Simulation summary

| crystal | symmetry | functional | result |
|---|---|---|---|
| Cu9O2(SeO3)4Cl6 | C2/m | r²SCAN | hole effective mass along [010] 1.5 m0; hole mass along the a-axis 12 m0; mh* (⊥ ab plane) 41 m0 |
| ScHfW4 | F-43m, #216 | r²SCAN | shear elastic modulus 83.6 GPa; elastic modulus (E) 222 GPa; Poisson ratio (ν) 0.33; crystallographic density Dx 14.6 g cm⁻³; bulk modulus 211 GPa; universal anisotropy index A^U 0.17 |